DFT results

Compound, Space group, Case, Theory, Result
Zr0.75Hf0.25O2, "Pbca, orthorhombic", chemically disordered alloy, HSE06, "energy gap E_g from the VBM to the CB valley at k ≈ (0.37, 0, 0) 5.49 eV"
Ba2Sn0.5Zr0.5O4, "I4/mmm, tetragonal", chemically disordered alloy, HSE06, gap from the valence-band maximum to the Γ-point conduction-band edge 5.07 eV
Ba0.233Sr0.767S3, P-421m, random alloy, HSE06, "energy gap E_g from the VBM to the CB valley at k ≈ (0, 0, 0.13) 2.58 eV"
Zn0.375Cd0.625GeP2, "I-42d, tetragonal", chemically disordered alloy, HSE06, "energy gap to the conduction band edge at the zone-boundary point k = (0.5, 0.5, 0) 1.93 eV; energy gap E_g from the VBM to the CB valley at k ≈ (0.14, 0, 1) 1.98 eV"
Zr0.9Ti0.1S3, "P21/m, monoclinic", chemically disordered alloy, HSE06, "gap from the valence-band maximum to the Γ-point conduction-band edge 1.97 eV; energy gap to the conduction band edge at the zone-boundary point k = (0.5, 0, 0) 2.33 eV"
ZrSe2.25Te0.75, "P21/m, monoclinic", chemically disordered alloy, HSE06, "energy gap E_g from the VBM to the CB valley at k ≈ (0.5, 0, −0.4) 0.67 eV; energy gap E_g from the VBM to the CB valley at k ≈ (0.49, 0.31, −0.32) 0.77 eV; energy gap to the conduction band edge at the zone-boundary point k = (0.5, 0.5, 0) 0.88 eV; energy gap to the conduction band edge at the zone-boundary point k = (0, 0, 0.5) 0.92 eV; energy gap E_g from the VBM to the CB valley at k ≈ (0.11, 0, −0.3) 1.00 eV"
Cu2Zn0.25Mg0.75SiSe4, Pmn21, random alloy, HSE06, "energy gap E_g from the VBM to the CB valley at k ≈ (0, 0, 0.4) 2.38 eV"
Ca0.9Ba0.1WO4, "I41/a, tetragonal", chemically disordered alloy, HSE06, "energy gap E_g from the VBM to the CB valley at k ≈ (0.4, 0.37, 1) 5.96 eV; energy gap to the conduction band edge at the zone-boundary point k = (0, 0, 1) 5.98 eV; energy gap E_g from the VBM to the CB valley at k ≈ (0.3, 0.06, 1) 6.06 eV"
Zn0.5Mg0.5SiP2, "I-42d, tetragonal", chemically disordered alloy, HSE06, "energy gap E_g from the VBM to the CB valley at k ≈ (0.1, 0, 1) 2.28 eV"
Sn0.107Ge0.893S, "Pnma, orthorhombic", chemically disordered alloy, HSE06, "energy gap E_g from the VBM to the CB valley at k ≈ (0, 0.48, 0.09) 1.81 eV; energy gap E_g from the VBM to the CB valley at k ≈ (0, 0.38, 0.22) 1.83 eV"
LaRh0.75Sc0.25O3, "Pnma, orthorhombic", chemically disordered alloy, HSE06, "energy gap E_g from the VBM to the CB valley at k ≈ (0.38, 0, 0.35) 2.49 eV; energy gap to the conduction band edge at the zone-boundary point k = (0.5, 0, 0.5) 2.55 eV; energy gap E_g from the VBM to the CB valley at k ≈ (0.05, 0.04, 0.25) 2.74 eV"
ZnSiAs1.25P0.75, I-42d, random alloy, HSE06, "energy gap E_g from the VBM to the CB valley at k ≈ (0.07, 0, 1) 1.96 eV"
ZnSnP0.5Sb1.5, "I-42d, tetragonal", chemically disordered alloy, HSE06, "energy gap to the conduction band edge at the zone-boundary point k = (0.5, 0.5, 0) 0.91 eV; energy gap to the conduction band edge at the zone-boundary point k = (0, 0, 1) 1.10 eV"
CuAl0.25B0.75Se2, I-42d, random alloy, HSE06, "energy gap E_g from the VBM to the CB valley at k ≈ (0.23, 0, 1) 2.69 eV"
MoTe0.5Se1.5, "P63/mmc, hexagonal", chemically disordered alloy, HSE06, band gap from the valence band maximum to the conduction band edge at K 1.52 eV
CuSc0.767In0.233O2, "R-3m, rhombohedral", chemically disordered alloy, HSE06, "energy gap to the conduction band edge at the zone-boundary point k = (0.5, 0, 0.5) 3.77 eV"
PdSSe, "Pbca, orthorhombic", chemically disordered alloy, HSE06, "energy gap E_g from the VBM to the CB valley at k ≈ (0.29, 0.36, 0) 0.95 eV"
Cu2Zn0.333Mg0.667SiSe4, Pmn21, random alloy, HSE06, "energy gap E_g from the VBM to the CB valley at k ≈ (0, 0, 0.4) 2.34 eV"
HfS1.125Se1.875, "P21/m, monoclinic", chemically disordered alloy, HSE06, "energy gap to the conduction band edge at the zone-boundary point k = (0.5, 0, −0.5) 1.43 eV; energy gap to the conduction band edge at the zone-boundary point k = (0, 0, 0.5) 1.52 eV"
Ca0.25Ba0.75WO4, "I41/a, tetragonal", chemically disordered alloy, HSE06, "energy gap to the conduction band edge at the zone-boundary point k = (0, 0, 1) 6.21 eV; energy gap E_g from the VBM to the CB valley at k ≈ (0.4, 0.37, 1) 6.32 eV; energy gap E_g from the VBM to the CB valley at k ≈ (0.3, 0.06, 1) 6.40 eV"
Zn0.625Mg0.375SiP2, "I-42d, tetragonal", chemically disordered alloy, HSE06, "energy gap E_g from the VBM to the CB valley at k ≈ (0.1, 0, 1) 2.23 eV"
Cu2HgSnTe2.5S1.5, "I-42m, tetragonal", chemically disordered alloy, HSE06, "energy gap to the conduction band edge at the zone-boundary point k = (0.5, 0.5, 0) 0.71 eV"
ZrSe0.75S2.25, P21/m, random alloy, HSE06, "energy gap to the conduction band edge at the zone-boundary point k = (0.5, 0, 0) 1.98 eV; energy gap to the conduction band edge at the zone-boundary point k = (0.5, 0, −0.5) 2.03 eV"
Ga0.5In0.5Se, "P63/mmc, hexagonal", chemically disordered alloy, HSE06, band gap from the valence band maximum to the conduction band edge at M 1.68 eV